rubidium potassium osmium oxide Rb3K2OsO6 [C2/m] | r2SCAN | absolute local spin moment on Os including SOC 0.38 μB | total spin moment M_spin with spin–orbit coupling (SOC) 0.93 μB per formula unit
intermetallic Rh3Pd2Pt4 [C2/m] | r2SCAN | absolute local spin moment on Rh including SOC 0.91 μB | absolute local spin moment on Pd including SOC 0.40 μB | absolute local spin moment on Pt including SOC 0.35 μB | total spin moment M_spin with spin–orbit coupling (SOC) 4.77 μB per formula unit
intermetallic CrFe2Pt9 [P4/mmm] | r2SCAN | absolute local spin moment on Cr including SOC 3.27 μB | absolute local spin moment on Fe including SOC 3.56 μB
calcium nickel iridium antimonide Ca2Ni4IrSb3 [P-4m2] | r2SCAN | absolute local spin moment on Ir including SOC 0.46 μB | total spin moment M_spin with spin–orbit coupling (SOC) 1.36 μB per formula unit
PuBa3Sb2O9 [P-3m1] | r2SCAN | absolute local spin moment on Pu including SOC 3.69 μB
thallium indium vanadium fluoride Tl3InV2F9 [C2/m] | r2SCAN+U | absolute local spin moment on V including SOC 1.86 μB
zinc neptunium fluoride ZnNpF6 [Fm-3m] | r2SCAN+U | absolute local spin moment on Np including SOC 2.46 μB | total spin moment M_spin with spin–orbit coupling (SOC) 2.87 μB per formula unit
cesium lithium plutonium fluoride Cs2LiPuF6 [Fm-3m] | r2SCAN | absolute local spin moment on Pu including SOC 4.21 μB | total spin moment M_spin with spin–orbit coupling (SOC) 4.85 μB per formula unit
calcium manganese iridium germanide Ca2MnIr4Ge3 [P-4m2] | r2SCAN | absolute local spin moment on Mn including SOC 3.61 μB
intermetallic Ti4RuBi2 [I4/mcm] | r2SCAN | absolute local spin moment on Ti including SOC 0.42 μB | total spin moment M_spin with spin–orbit coupling (SOC) 2.05 μB per formula unit
Mn6SbO12 [R-3] | r2SCAN+U | absolute local spin moment on Mn including SOC 3.32 μB | total spin moment M_spin with spin–orbit coupling (SOC) 22.99 μB per formula unit
intermetallic HfVRhAl [F-43m] | r2SCAN | absolute local spin moment on V including SOC 2.40 μB | total spin moment M_spin with spin–orbit coupling (SOC) 3.00 μB per formula unit
barium plutonium oxide Ba2Pu3O8 [C2/m] | r2SCAN | absolute local spin moment on Pu including SOC 3.38 μB | total spin moment M_spin with spin–orbit coupling (SOC) 11.52 μB per formula unit
cesium americium telluride CsAmTe2 [R-3m] | r2SCAN+rVV10 | absolute local spin moment on Am including SOC 6.01 μB | absolute local spin moment on Te including SOC 0.14 μB | total spin moment M_spin with spin–orbit coupling (SOC) 5.89 μB per formula unit
MnAl2Sb2P6O24 [R-3] | r2SCAN+U | absolute local spin moment on Mn including SOC 4.43 μB | total spin moment M_spin with spin–orbit coupling (SOC) 5.00 μB per formula unit
Tl3USn2Se6 [C2/m] | r2SCAN+rVV10 | absolute local spin moment on U including SOC 1.26 μB
intermetallic ZrFeCoSn [F-43m] | r2SCAN | absolute local spin moment on Fe including SOC 1.89 μB | absolute local spin moment on Co including SOC 1.38 μB
intermetallic Ni4Pt5 [C2/m] | r2SCAN | absolute local spin moment on Ni including SOC 0.94 μB | absolute local spin moment on Pt including SOC 0.39 μB | total spin moment M_spin with spin–orbit coupling (SOC) 5.38 μB per formula unit
sodium thallium plutonium oxide Na2Tl3PuO6 [C2/m] | r2SCAN+U | absolute local spin moment on Pu including SOC 1.15 μB
Ba2GaPuS5 [Cmc21] | r2SCAN+rVV10 | absolute local spin moment on Pu including SOC 4.45 μB
CeTe2Br2 [C2/m] | r2SCAN+rVV10 | absolute local spin moment on Ce including SOC 0.70 μB
rubidium thallium manganese chloride Rb2TlMn2Cl7 [I4/mmm] | r2SCAN+U+rVV10 | absolute local spin moment on Mn including SOC 4.43 μB
intermetallic MnPdAu2 [P4/mmm] | r2SCAN | absolute local spin moment on Mn including SOC 4.21 μB | total spin moment M_spin with spin–orbit coupling (SOC) 4.42 μB per formula unit
Ni5Rh5Pt2 [C2/m] | r2SCAN | absolute local spin moment on Ni including SOC 0.97 μB | absolute local spin moment on Rh including SOC 0.89 μB | absolute local spin moment on Pt including SOC 0.39 μB | total spin moment M_spin with spin–orbit coupling (SOC) 9.59 μB per formula unit
Cs2AmAs2O8 [I41/amd] | r2SCAN | absolute local spin moment on Am including SOC 4.54 μB | total spin moment M_spin with spin–orbit coupling (SOC) 4.83 μB per formula unit
calcium hafnium ruthenium oxide CaHfRuO6 [P-31c] | r2SCAN | absolute local spin moment on Ru including SOC 1.13 μB | total spin moment M_spin with spin–orbit coupling (SOC) 1.99 μB per formula unit
europium tin iodide Eu3SnI8 [R-3m] | r2SCAN+rVV10 | absolute local spin moment on Eu including SOC 6.90 μB | total spin moment M_spin with spin–orbit coupling (SOC) 20.93 μB per formula unit
intermetallic TaNbFe4 [F-43m] | r2SCAN | absolute local spin moment on Ta including SOC 0.27 μB | absolute local spin moment on Nb including SOC 0.20 μB | absolute local spin moment on Fe including SOC 2.43 μB | total spin moment M_spin with spin–orbit coupling (SOC) 8.58 μB per formula unit
Yb2O6S [C2/c] | r2SCAN | absolute local spin moment on Yb including SOC 0.85 μB | total spin moment M_spin with spin–orbit coupling (SOC) 1.83 μB per formula unit
Sr5BiNi2O10 [I4/mmm] | r2SCAN+U | absolute local spin moment on Ni including SOC 1.03 μB | total spin moment M_spin with spin–orbit coupling (SOC) 1.00 μB per formula unit
francium manganese chloride Fr2Mn3Cl8 [C2/m] | r2SCAN+U+rVV10 | absolute local spin moment on Mn including SOC 4.49 μB
PuYO2Te [I4mm] | r2SCAN | absolute local spin moment on Pu including SOC 4.11 μB | total spin moment M_spin with spin–orbit coupling (SOC) 4.84 μB per formula unit